Simulation summary

Formula & Space group & Case & Method & Remark & Result \\
\hline
MgCd$_7$O$_8$ & P3m1 & Ga substituting for Cd & a hydrogen-like model (on r2SCAN's band mass) & a hydrogen-like estimate & HSE06 depth of the defect's deepest level from the nearer band edge 0.02 eV; Ga donor level below the conduction band minimum (HSE06) 0.02 eV \\
ilmenite-type ZnTiO$_3$ & R-3 & Ta substituting for Ti & the study of a defect in HSE06 (with r2SCAN's lattice and size correction) & - & HSE06 depth of the defect's deepest level from the nearer band edge 0.75 eV; Ta donor level below the conduction band minimum (HSE06) 0.75 eV \\